Task: estimate the HSE06 ΔSCF result for a Si atom (bonded to 2 O at 1.58 to 1.66 Å and 2 N at 1.72 to 1.87 Å; 2.5 Å from the defect's centre; 1.4 Å into the amorphous Si2N2O from the interface) at a Si dangling bond (backed by two N and one O) (charge +1; 3.6 Å into the amorphous Si2N2O from the interface) in a stack of Si<sub>2</sub>N<sub>2</sub>O/Si(001) stack (remark: atoms' shifts narrowly missed their lab check; one small model of the interface; the frozen core made Si's shifts 12% too large in test molecules).
Answer: Si 2p core-level shift (CLS) referenced to the same atom in the defect-free cell 1.29 eV

Q: What does HSE06 on r2SCAN geometries give for an O atom (bonded to 2 Ga and 2 Zn; 3.50 Å from the defect) at an O vacancy (charge 0; the missing O was bonded to 1 In, 1 Ga and 2 Zn; nearest metals In at 1.5 Å, Zn at 1.8 Å, Ga at 2.0 Å, Zn at 2.5 Å and Ga at 3.6 Å) in amorphous 1:3:2 indium-gallium-zinc oxide (remark: such values missed their lab check; a learned potential made the glass)?
A: The nuclear quadrupole coupling constant C_Q of ¹⁷O is 1.78 MHz.

Task: estimate the transition-state theory on RPBE result for a single W adatom on Cu(111) with Ge in a quarter of its top layer (remark: not checked against measurements; the adatom is metastable, as it's lower once it enters or rearranges the surface; functionals disagree on its spin; the added element's arrangement is assumed; the prefactor is assumed, and may be tenfold off; only a scale, as the barrier is under 3 kT).
Answer: site-to-site jump frequency per path along the easiest direction at 100 °C 3.9e+11 s⁻¹, site-to-site jump frequency per path along the easiest direction at 250 °C 1.3e+12 s⁻¹ and site-to-site jump frequency per path along the easiest direction at 400 °C 2.7e+12 s⁻¹

Task: estimate the LAK on r2SCAN geometries result for a Ga atom (bonded to 4 O; 3.62 Å from the defect) at an O vacancy (charge +2; the missing O was bonded to 3 Ga; nearest metals Ga at 2.0 Å, Ga at 2.0 Å, Ga at 2.3 Å, Ga at 2.8 Å and Ga at 3.0 Å) in amorphous In-Ga mixed oxide with a molar In-to-Ga ratio of 1:5 (remark: such values missed their lab check; a learned potential made the glass).
Answer: quadrupole interaction constant C_Q of the ⁷¹Ga nucleus 17.6 MHz

Q: What does r2SCAN+rVV10 give for a 3-atom Fe cluster on β-Si<sub>3</sub>N<sub>4</sub>(10-10) with 4.5 NH<sub>2</sub> and 4.5 NH per nm² (lowest-energy flat-lying configuration) (remark: may include a change of the surface itself; an atom lies within the surface; the flat form isn't level)?
A: The r<sub>min</sub>(Fe-Fe) within the cluster is 2.26 Å, the shortest adsorbate–N(surface) distance is 2.04 Å, the cluster charge by Bader (QTAIM) partitioning is 0.55 e, the μ<sub>spin</sub>(cluster), Hirshfeld is 8.1 Bohr magnetons and the cluster–support adhesion energy, E<sub>adh</sub> (gas-phase cluster fixed in the adsorbed geometry as reference, positive for binding) is 2.40 eV.

Task: estimate the DFT (r2SCAN) result for Ar bound to the Ir vacancy in tetragonal IrO<sub>2</sub> (#136) (Ar in 6-fold O coordination) (remark: rough, from a coarse k-mesh).
Answer: relaxation volume 9.8 Å³

Task: estimate the r2SCAN ΔSCF on r2SCAN+rVV10 geometries result for a Cl atom (bonded to Mo, and to Ge of the surface; one of 4 alike) of intact adsorbed MoOCl4 on p(2×2) asymmetric-dimer reconstruction of clean Ge(100) (coverage 0.78 × 10¹⁴ cm⁻²) (remark: not checked against measurements; at best metastable, as a reacted form is lower).
Answer: ΔBE(Cl 2p3/2) vs. Cl bonded to Mo in MoOCl<sub>4</sub>(g) -1.85 eV, initial-state contribution to the Cl 2p3/2 core-level shift relative to Cl bonded to Mo in gas-phase MoOCl<sub>4</sub> -0.13 eV and final-state contribution to the Cl 2p3/2 core-level shift relative to Cl bonded to Mo in gas-phase MoOCl<sub>4</sub> -1.72 eV

Q: What does rev-vdW-DF2 give for an adlayer of cod on Al/Cu-terminated η2-CuAl(001) (axes b < c < a) (1.23 nm² cell, cod: 1,5-cyclooctadiene) (remark: a forced packing, past saturation)?
A: The Φ at 4.1 adsorbates per nm² is 4.25 eV and the adsorbate Bader charge, averaged over the adlayer, at 4.1 adsorbates/nm² is -1.08 e.

Q: What does r2SCAN+rVV10//rev-vdW-DF2 give for the reaction H<sub>2</sub>* + F* → HF* + H* on Ir(211) precovered with 14.6 F per nm² (slab area 1.09 × 10⁻¹⁴ cm² per cell) (remark: not checked against measurements; the layer rearranges into a higher form than its reference, and a lower one may exist; an adsorbed state may be short-lived; the layer rearranges into a lower form than its reference; the layer has a lower arrangement that the search missed)?
A: The reaction energy E<sub>rxn</sub>, non-interacting separate adsorbates is -1.53 eV.

Q: What does PBEsol + Landauer transport give for P at the Σ9 (114)[1-10] symmetric tilt grain boundary in fcc Rh (substituting for Rh, 3.26 solute atoms per nm²) (remark: the same calculation in r2SCAN missed its lab check on pure metals' clean boundaries; the solute changed the boundary's structure; may not be converged)?
A: The added area-specific resistance vs. the undoped boundary is 0.138 fΩ m², the AR is 0.557 fΩ m², the mean electron reflectance is 56.8 % and the G/A (Landauer) is 1.019 ×10¹⁵ S/m².

Q: What does r2SCAN+rVV10//rev-vdW-DF2 give for Ga<sub>2</sub>(C<sub>3</sub>H<sub>7</sub>S)<sub>6</sub> in the solid state, C<sub>3</sub>H<sub>7</sub>S being SMILES CC(C)[S-] (hypothetical molecular crystal, packing as in the Al analogue, space group P-1, 1 formula unit per primitive cell, disorder removed by choosing one ordered arrangement) (remark: the same calculation in rev-vdW-DF2 missed its lab check on differences between like compounds; melting and decomposition are ignored)?
A: The vapour pressure at 25 °C expressed as log₁₀(p/Pa) is -6.6, the vapour pressure at 125 °C expressed as log₁₀(p/Pa) is -0.2, the vapour pressure at 175 °C expressed as log₁₀(p/Pa) is 1.9, the vapour pressure at 225 °C expressed as log₁₀(p/Pa) is 3.6 and the T<sub>sub</sub>(P<sub>vap</sub> = 1 Torr) is 454 K.

Task: estimate the DD-PBE0 on HSE06 geometries result for the oxygen–niobium complex (O<sub>i</sub>–Nb<sub>Zr</sub>) in monoclinic ZrO<sub>2</sub> (charge 0, spin 1/2, about C1 symmetry, nucleus: O with 3 Zr at 2.04 to 2.18 Å, 2.56 Å from the atom with the most spin) (remark: this charge is never the stable one).
Answer: isotropic hyperfine interaction with the oxygen-17 nucleus -6.97 MHz, ¹⁷O anisotropic hfi parameter (A∥ − a)/2 -5.30 MHz, oxygen-17 quadrupole coupling constant (QCC) -0.85 MHz and net spin within the atom's Voronoi cell 0.029 electrons

Task: estimate the rev-vdW-DF2 result for the reaction CHNH2* → CHNH* + H* on Si-terminated Mo5Si3(110) (remark: not checked against measurements).
Answer: reaction energy E<sub>rxn</sub>, non-interacting separate adsorbates -0.44 eV

Q: What does PBE0-D3(BJ)//ωB97X-D3(BJ) give for the homogeneous gas reaction in which RhCl(CO)<sub>2</sub> oxidatively adds PH<sub>3</sub> to afford RhH(PH<sub>2</sub>)Cl(CO)<sub>2</sub> (remark: the same calculation in ωB97M-V missed its lab check on activation energies)?
A: The enthalpy of activation at 298 K (singlet pathway, from separated reactants) is -44.0 kJ/mol.

Q: What does RPBE on r2SCAN geometries give for gallium diffusion by exchange with a vacancy in cubic NiSi<sub>2</sub> (#225) (substitutional on the Si site, paired with V_Si) (remark: not checked against measurements; an upper bound; activation energies built on it missed their lab check)?
A: The barrier to long-range 3D migration is 1.19 eV and the E<sub>saddle</sub>,max (solute hops) − E<sub>min</sub> (solute–vacancy pair) is 0.60 eV.

Task: estimate the ωB97X-D3(BJ) result for the reaction of MoBr<sub>4</sub> with H<sub>2</sub>O<sub>2</sub> to form Mo(OOH)Br<sub>3</sub> and HBr in the gas phase.
Answer: new Mo–O bond length in the first product 1.88 Å, MBO(Mo–O) for the new bond in the first product 1.24, first product's Hirshfeld charge on molybdenum 0.55 e, length of the newly formed H–Br bond in the second product 1.42 Å and Mayer bond order of the second product's new hydrogen–bromine bond 0.99